BaLi4P2 (space group R-3m) by PET-OMat-S (machine-learned potential) -> C44 25.43 GPa, Poisson's ratio ν_H in the Hill approximation 0.183, polycrystalline P-wave velocity 5.369 km s⁻¹, polycrystalline transverse sound velocity 3.346 km s⁻¹, Debye temperature from elastic wave velocities 409.1 K
Al3 Hf4 Ti1 (space group Fmmm) by CHGNet 0.3.0 (machine-learned potential) -> atomic volume 19.2 Å³/atom